r²SCAN run on TaBaO2N [Pmc21] finished: volume per atom = 14 Å³ per atom
r2SCAN+rVV10 run on MgBaO2 [P3121] finished: E_f = -2.9 eV atom⁻¹